Simulation summary

At the r²SCAN+rVV10 level, Cu2ZnMnTe4 (I-42m) shows a magnetic moment at the Cu site of -0.19 μ_B, a magnetic moment at the Mn site of 4.05 μ_B and a magnetic moment at the Te site of -0.11 μ_B.
According to DFT-r2SCAN, orthorhombic V₂GaMn₂Se₈ (Imm2, #44) has a magnetic moment at the Mn site of 3.74 μ_B, a magnetic moment at the Ga site of 0.04 μ_B and a magnetic moment at the V site of 1.77 μ_B.
According to DFT-r2SCAN, Sc2FePt (P4/mmm) has a magnetic moment at the Sc site of -0.30 μ_B, a magnetic moment at the Fe site of 2.49 μ_B and a magnetic moment at the Pt site of 0.04 μ_B.
At the DFT-r2SCAN level, cubic MoVTi₂ (Fm-3m, #225) shows a magnetic moment at the Ti site of 0.40 μ_B, a magnetic moment at the V site of 2.04 μ_B and a magnetic moment at the Mo site of -0.22 μ_B.
At the r²SCAN+U level, CuMoF6 (P-1) shows a magnetic moment at the Cu site of -0.75 μ_B and a magnetic moment at the Mo site of 1.05 μ_B.
According to DFT-r2SCAN, CuU2Si2O10(OH)2·6H2O (P-1) has a magnetic moment at the Cu site of 0.73 μ_B.
At the DFT-r2SCAN level, FePd4Au5 (C2/m) shows a magnetic moment at the Fe site of 3.49 μ_B.
At the DFT-r2SCAN level, Zr5FePb3 (P63/mcm) shows a magnetic moment at the Fe site of 2.34 μ_B and a magnetic moment at the Pb site of 0.04 μ_B.